* monolayer CuInP₂Se₆ in the CuInP₂S₆ structure, under -1% biaxial strain, homogeneous polarization switching with fixed lattice constants: HSE06 on r²SCAN+rVV10 geometries (remark: not checked against measurements; not at this method's own saddle) switching barrier 75.13 meV per 10-atom cell
* monolayer AgLaP₂S₆ in the CuInP₂S₆ structure, uniform polarization switching, lattice not relaxed along the path: PBEsol (remark: not checked against measurements) switching barrier 190.22 meV per 10-atom cell